DFT results

r2SCAN gives KRh2SbP in I4mm an electronic density of states N(E_F) with SO coupling of 0.28 per eV per atom.
r2SCAN predicts that La2Pd3AgAs4 in P-4m2 has a minimum palladium–arsenic bond distance d_min of 2.49 Å, a minimum silver–arsenic bond distance d_min of 2.64 Å and a minimum lanthanum–arsenic bond distance d_min of 3.32 Å.
r2SCAN gives the cerium promethium samarium nitride Ce2PmSmN4 in P2/m a net magnetic moment excluding the Pm and Sm 4f moments of 0.00 μB per formula unit.
r2SCAN gives the Ti-Co-Ni-In compound TiCoNiIn in F-43m a shear modulus G of 81.7 GPa, an elastic modulus of 209 GPa, a Poisson's ratio (μ) of 0.28, a ρ_calc of 8.24 g/cc, a hydrostatic bulk modulus of 157 GPa and a universal anisotropy index A^U of 0.62.
r2SCAN+U predicts that the lithium copper iron oxide LiCuFeO4 in Imma has a b-axis hole effective mass of 2.4 mₑ, a hole effective mass along c of 2.9 mₑ and a m_h* along a of 8.3 mₑ.
r2SCAN+rVV10 gives Ba3Th2HfAs6 in C2/m a hull distance of 27 meV per atom, a crystal binding energy relative to isolated atoms of 5.16 eV/atom, a ρ_calc of 6.97 g/cc and a formation enthalpy with spin-orbit coupling of -1.462 eV/atom.
r2SCAN+rVV10 predicts that BaSrSn2Se4 in P2/m has a shear modulus G of 26.0 GPa, an elastic modulus of 66.1 GPa, a Poisson's ratio (μ) of 0.27, a ρ_calc of 5.32 g/cc, a hydrostatic bulk modulus of 48.5 GPa and a universal anisotropy index A^U of 1.9.
r2SCAN+U predicts that the silver iron vanadium oxide Ag3FeV2O8 in C2/c has a bandgap pressure coefficient α_P of -26.5 meV/GPa, a calculated bandgap volume deformation potential α_V of 2.24 eV, a calculated direct-gap volume deformation potential a_V of 2.56 eV, a logarithmic volume derivative of the magnetic moment of 0.04 and a hydrostatic bulk modulus of 84.4 GPa.